Crystal, Space group, Theory, Magnetization M [μB per atom]
BaCo2Bi2O, P4/mmm, PBE, 0.56